Calculated properties

1. ThRuSi3 [I4mm]: DFT-r2SCAN average partial charge on thorium by Bader partitioning 1.83 e, average partial charge on ruthenium by Bader partitioning -1.49 e, average partial charge on silicon by Bader partitioning -0.11 e
2. hexagonal LiLaGe [P-62m]: DFT-r2SCAN average partial charge on lithium by Bader partitioning 0.85 e, average partial charge on lanthanum by Bader partitioning 1.38 e, average partial charge on germanium by Bader partitioning -2.23 e
3. In2AlCrS6 [C2/c]: DFT-r2SCAN average partial charge on indium by Bader partitioning 1.37 e, average partial charge on aluminum by Bader partitioning 2.37 e, average partial charge on chromium by Bader partitioning 1.44 e, average partial charge on sulfur by Bader partitioning -1.09 e
4. monoclinic BaTeSe4 [C2/c]: r2SCAN+rVV10 average partial charge on barium by Bader partitioning 1.49 e, average partial charge on tellurium by Bader partitioning 0.43 e, average partial charge on selenium by Bader partitioning -0.48 e